optB88-vdW run on ScAuSe2 (R3m) finished: reciprocal of the direction-averaged inverse hole effective mass = 0.262 m_0
DFT (PBEsol) run on SrCuBiSe₃ (#11) (remark: doubtful) finished: reciprocal of the direction-averaged inverse hole effective mass = 1.155 m_0
BEEF-vdW run on Sr₂AuO₂Br (#166) (remark: doubtful) finished: reciprocal of the direction-averaged inverse hole effective mass = 6.862 m_0
DFT-LDA run on RbKMgH₄ (#107) (remark: doubtful) finished: reciprocal of the direction-averaged inverse hole effective mass = 0.995 m_0
r2SCAN+D3(BJ) run on Al₃P₂As (#44) finished: reciprocal of the direction-averaged inverse hole effective mass = 0.363 m_0
r2SCAN meta-GGA run on Na₃Ag₂AuF₆ (#12) (remark: doubtful) finished: reciprocal of the direction-averaged inverse hole effective mass = 5.451 m_0
r2SCAN meta-GGA run on BeZn3S2Se2 (Amm2) finished: reciprocal of the direction-averaged inverse hole effective mass = 0.402 m_0
DFT (PBEsol) run on Ba2AuP (Fm-3m) finished: reciprocal of the direction-averaged inverse hole effective mass = 0.214 m_0, G_VRH = 24.99 GPa, isotropic Young's modulus in the Voigt–Reuss–Hill (VRH) scheme = 62.96 GPa, C11 = 83.78 GPa, C12 = 23.67 GPa